Calculations on a neutral oxygen monovacancy in monteponite (cadmium oxide) (32-atom cell) with GGA-PBE yield a DOS near E_F (about ±0.4 eV) of 0.046 states/eV per atom. With HSE06@PBE, we obtain for a sheet of MgZnBr4 (space group C2/m) (3 layers) a theoretical band gap of 4.62 eV. Calculations on a neutral cadmium monovacancy (next to 3 Se and 1 Te) in trigonal Cd₃SeTe₂ (space group P3m1) (24-atom cell) with GGA-PBE yield an avg. 1NN radial relaxation around the defect (+ outward, − inward) of -0.090 angstrom and a maximum host-atom displacement of 0.237 angstrom. Calculations on cubic perovskite SrTaO₃ with r2SCAN meta-GGA (remark: doubtful) yield a DOS near E_F (about ±0.4 eV) of 0.248 states/eV per atom. With GGA-PBEsol, we obtain for the (110) surface of B2 CoFe (space group Pm-3m) (15.8 Å film) a WF of 4.98 eV. Calculations on NbMoSe3S (space group P3m1) with r2SCAN+rVV10 yield a DOS near E_F (about ±0.4 eV) of 0.397 states/eV per atom. Calculations on monoclinic ordered Sn₀.₂₅Si₀.₇₅O₂ (space group C2/m) with GGA-PBE yield an average distance from Si to its 6 nearest neighbors of 1.821 angstrom. With PBE0, we obtain for monoclinic ordered Al₀.₂₅In₀.₇₅P₀.₅Sb₀.₅ (space group Cm) a theoretical band gap of 1.45 eV. Calculations on monoclinic Ba₂LaNbO₆ (010) (space group C2/m) (9.1 Å film) with GGA-PBEsol yield an avg. NN distance r_NN of 2.148 angstrom, a film thickness measured between the outermost atomic centers of 8.522 angstrom and a shortest interatomic distance of 1.839 angstrom. Calculations on the (110) surface of InN (space group F-43m) (3.5 Å film) with optB88-vdW yield an electron affinity χ of 4.30 eV. As measured, InN (P63mc) has an electron affinity of 5.8 eV (approximate value). With r2SCAN meta-GGA, we obtain for tetragonal Hf₅Nb₃C₈ (space group P4/mmm) (remark: doubtful: it includes the strain energy of another functional's geometry) a formation enthalpy of -0.96 eV/atom. With PW91, we obtain for rutile-type osmium dioxide (001) (6.4 Å film) a WF of 3.95 eV.